DFT results

Crystal & Space group & Functional & Result \\
\hline
MnVF5 & C2/c & r2SCAN+U & n-type DOS effective mass 20 m0; electron effective density of states (Nc) at room temperature 2.2e+21 cm⁻³; ΔE to next CB (same spin) 0.00 eV; absolute energy difference between the majority- and minority-spin conduction band edges 1.23 eV; m$_h$* 6.0 m0; DOS effective mass m*$_{DOS}$ (holes) 8.2 m0 \\
Na$_2$BaAs$_4$ & C2/c, no. 15 & r2SCAN+rVV10 & n-type DOS effective mass 0.98 m0; electron effective density of states (Nc) at room temperature 2.4e+19 cm⁻³; CB1–CB2 separation 0.33 eV; m$_h$* 0.39 m0; DOS effective mass m*$_{DOS}$ (holes) 0.76 m0; effective density of states in the valence band at room temperature 1.7e+19 cm⁻³ \\
C$_{26}$H$_{20}$N$_6$O$_{12}$ & P$\bar{1}$, no. 2 & r2SCAN+rVV10 & n-type DOS effective mass 9.8 m0; electron effective density of states (Nc) at room temperature 7.7e+20 cm⁻³; CB1–CB2 separation 0.14 eV; m$_h$* 33 m0; DOS effective mass m*$_{DOS}$ (holes) 14 m0; effective density of states in the valence band at room temperature 1.3e+21 cm⁻³ \\
InGaAlSb3 & Imm2 & r2SCAN+rVV10 & n-type DOS effective mass 0.060 m0; electron effective density of states (Nc) at room temperature 3.7e+17 cm⁻³; CB1–CB2 separation 0.62 eV; m$_h$* 0.30 m0; DOS effective mass m*$_{DOS}$ (holes) 0.62 m0; effective density of states in the valence band at room temperature 1.2e+19 cm⁻³ \\